First-principles data

Task: estimate the DFT-HSE06 result for PdCrO4 [C2/c].
Answer: calculated least direct gap 2.51 eV and calculated band gap with spin-orbit coupling 2.41 eV

Q: What does GW (G₀W₀@r2SCAN) give for Te4O9 [R-3]?
A: The calculated least direct gap is 4.33 eV, the quasiparticle weight at valence top is 0.78, the quasiparticle weight at conduction bottom is 0.81, the calculated band gap with spin-orbit coupling is 4.16 eV and the calculated least direct gap with spin-orbit coupling is 4.30 eV.